{"formula": "1T-TiSe2", "sg": "P-3m1", "case": "Cd substituting for Ti, 1 in 9", "xc": "r²SCAN+D3(BJ)-ATM", "substitutional energy [eV]": 4.05}
{"formula": "monoclinic Sn3Se4 (tin selenide)", "sg": "C2/m", "case": "(110)-oriented surface, 11.5 Å film", "xc": "optB86b-vdW", "VBM depth below vacuum [eV]": 4.97}
{"formula": "Y2ZrAs3", "sg": "I4/mmm", "case": "(110) surface, 11.2 Å film", "xc": "mBEEF", "remark": "doubtful: it includes the strain energy of another functional's geometry", "surface energy [J/m^2]": 0.55}
{"formula": "tetragonal La2YRh4Sb3 (lanthanum yttrium rhodium antimonide)", "sg": "P-4m2", "case": "neutral vacant rhodium site (site 2 of 3), 30-atom cell", "xc": "DFT-HSE06", "density of states within about 0.4 eV of the Fermi energy [states/eV per atom]": 0.509}